{"compound": "beta-InSe", "space_group": "P63/mmc", "method": "r2SCAN+D3(BJ)", "unit cell dimension a [Å]": 4.021, "lattice parameter c [Å]": 16.96, "D_calc [g/cm^3]": 5.421, "average distance from each atom to its closest neighbor [Å]": 2.643, "shortest Se–neighbor distance in the first coordination shell [Å]": 2.643, "largest Se–ligand distance in the first coordination shell [Å]": 2.643, "measured": "a = 4, c = 16.62 Å (β, exfoliated flakes, X-ray diffraction), density = 5.55 g/cm³ (hexagonal)"}
{"compound": "Ag3AlGa2S6", "space_group": "P31c", "method": "rSCAN", "remark": "doubtful: it includes the strain energy of another functional's geometry", "ΔE_f [eV per atom]": -0.63}
{"compound": "ordered MnAl₁.₅Ga₁.₅", "space_group": "#21", "system": "+2.4% equibiaxial strain in (001)", "method": "LDA", "magnetization M [Bohr magnetons per atom]": 0.45}
{"compound": "BaSr₂MgTe₄", "space_group": "#10", "system": "P2/m configuration, 46% heteroatomic pairs", "method": "r²SCAN", "atomic volume [Å³/atom]": 36.7}
{"compound": "HfVSi₄C₆", "space_group": "#8", "method": "MACE-MPA-0 (machine-learned potential)", "incompressibility [GPa]": 176}
{"compound": "SnSSe", "space_group": "Pmn21", "method": "rev-vdW-DF2", "ΔE_f [eV per atom]": -0.42}
{"compound": "AgZnGaSe₃", "space_group": "#8", "system": "+1% [010] uniaxial strain", "method": "HSE06", "atomic volume [Å³/atom]": 24.6}
{"compound": "BaFeO₂H", "space_group": "#123", "method": "MACE-MPA-0 (machine-learned potential)", "remark": "without LO-TO splitting", "maximum zone-center phonon frequency (no LO-TO splitting) [cm⁻¹]": 856}
{"compound": "Ca₃PClBr₂", "space_group": "#123", "system": "cell parameters taken from Ca₃AsClBr₂", "method": "DD-r2SCANH", "calculated E_gap [eV]": 3.33}
{"compound": "InBSbAs", "space_group": "#25", "method": "PBEsol", "ΔE_f [eV per atom]": 0.32}
{"compound": "ZnInGaSe₂Te₂", "space_group": "#5", "method": "PBEsol", "atomic volume [Å³/atom]": 28.4}
{"compound": "Cu3Ni3Sn2", "space_group": "Pm", "system": "-1.2% biaxial strain in the (010) plane", "method": "PBEsol", "atomic volume [Å³/atom]": 12.9}